CH3OH* on Cl-precovered Rh(111), 6.0 Cl nm⁻² (in-plane cell area 1.01 nm²) was studied in rev-vdW-DF2 (remark: this method missed its lab check on clean surfaces), where its adsorption energy E_ads (negative = bound) equals -0.75 eV and its weakening of adsorption relative to the clean surface (positive if weaker) equals -0.10 eV. the transition state of oxygen in-diffusion at the (110) surface of copper (O coverage 1.8 atoms/nm², between the most stable surface site and the most stable subsurface site up to 2.15 Å deep) was studied in rev-vdW-DF2, where its greatest distance moved by a host atom equals 1.16 angstrom and its elastic strain energy stored in the host lattice equals 1.38 eV. Within r2SCAN+rVV10//rev-vdW-DF2, Al(CH3)Cp adsorbed on Al-terminated γ-TiAl(110) (remark: the same calculation in rev-vdW-DF2 missed its lab check; the slab's lower magnetic state isn't used) is found to have an energy of formation from Al(s), CH4(g) and H2(g) of 5.93 eV. Within r²SCAN, diffusion of the interstitial C along the Σ5 (310)[001] symmetric tilt grain boundary in CsCl-type NiAl (remark: not checked against measurements) is found to have a migration barrier along [001] of 0.54 eV, a migration barrier along [1-30] of 1.89 eV, a minimum migration barrier over directions, relative to the bulk value of 0.11 eV and a migration barrier in the easiest direction minus the bulk's, plus the segregation energy of -1.89 eV. gaseous BiH⁻ (doublet, anion of: bismuth monohydride) was studied in ωB97X-D3(BJ), where its Bi–H distance equals 1.807 angstrom. a free-standing (-101) film of 8 cation layers cut from monoclinic (P21/c) HfO2 (with 1 × (3 O replaced by 2 N) on each face per 35 Å² cell) was studied in HSE06 on r2SCAN+rVV10 geometries (remark: this method missed its lab check; the k-mesh can miss a band edge), where its ionization energy from the bulk VBM averaged over both surfaces equals 7.71 eV. Within ωB97M-V without VV10//ωB97X-D3(BJ), gaseous WF3Cl (name: chlorotrifluorotungsten) (remark: a ground state's spin is unsure) is found to have an electric dipole moment of 0.74 D. W in place of one Pt atom 1.0 Å below the Si-terminated PtSi(011) surface (axes b < a < c) was studied in rev-vdW-DF2, where its Δz of W from the topmost clean-surface atoms (positive outward) equals -0.74 angstrom, its off-centre displacement of the tungsten atom equals 0.23 angstrom, its W–Si nearest-neighbour distance equals 2.43 angstrom, its W–Pt nearest-neighbour distance equals 2.92 angstrom, its atoms-in-molecules (AIM) charge of tungsten equals 0.21 e and its greatest distance moved by a host atom equals 0.15 angstrom. The reaction MoF6 → MoF5* + F* at a full inhibitor layer of aniline (bound by aniline → C6H6N* + ½ H2; 4.5 per nm²) on bare TiN(100) (1.78 nm² cell) was studied in rev-vdW-DF2//r2SCAN+rVV10 (remark: not checked against measurements; the top may be a constrained point on the way into the layer), where its apparent activation energy relative to the separated reactants equals 0.81 eV and its change in transition-state energy due to the inhibitor (inhibited − uninhibited, most favorable site on each) equals 4.43 eV. Within r²SCAN, a Zn atom (bonded to 5 O; 2.66 Å from the defect) at interstitial H (charge +1; as a hydroxyl; nearest metals Zn at 2.5 Å, Zn at 2.7 Å, In at 2.7 Å, Zn at 2.7 Å and Ga at 2.8 Å) in amorphous In-Ga-Zn oxide (In:Ga:Zn = 1:3:6) (remark: such values missed their lab check; a learned potential made the glass; includes a lasting rearrangement of the glass) is found to have a ⁶⁷Zn quadrupole coupling C_Q (eQV_zz/h) of -26.0 MHz and a quadrupolar asymmetry parameter ηQ of 0.40. Within r2SCAN + spin-orbit coupling, Mg5Ga2 in No. 72 (r2SCAN-relaxed structure, c < a < b) is found to have a Sharvin conductance per unit area through the (001) plane of 0.470 ×10¹⁵ S/m², a Sharvin conductance per unit area through the (100) plane of 0.446 ×10¹⁵ S/m², a Sharvin conductance per unit area through the (010) plane of 0.483 ×10¹⁵ S/m², a Sharvin conductance per unit area through the (110) plane of 0.472 ×10¹⁵ S/m², a Sharvin conductance per unit area through the (101) plane of 0.475 ×10¹⁵ S/m² and a Sharvin conductance per unit area through the (011) plane of 0.471 ×10¹⁵ S/m². H incorporated on the N sublattice (HN) in rock-salt ZrN in No. 225 was studied in r²SCAN (remark: not checked against measurements), where its Ω_rel equals 0.0 Å3, its dE_f/dε for biaxial strain in the (001) plane, tension positive equals 0 meV/% and its strain coefficient of the formation energy for uniaxial stress along [100], tension positive equals 0 meV/%.